DFT results

Li on Zn's site next to a vacancy of Zn in wurtzite ZnO in P63mc (charge -1, spin 1, about C1 symmetry, nucleus: Zn with 4 O at 1.95 to 1.97 Å, 1.97 Å from the atom with the most spin, the lower in isotropic coupling's size of 2 such) was studied in HSE06 hybrid DFT (remark: the isotropic part lacks core polarization), where its ⁶⁷Zn isotropic hyperfine interaction A_iso equals -10.2 MHz and its b(⁶⁷Zn) (hyperfine convention A∥ = a + 2b) equals 1.05 MHz.